Calculated properties

When LiCo2Cl6 [C2/c] is calculated with r2SCAN+U+rVV10, the states at the Fermi level per eV per atom of its element (Co 3d) is 0.70 and the states at the Fermi level per eV per atom of its element (Cl 3p) is 0.36.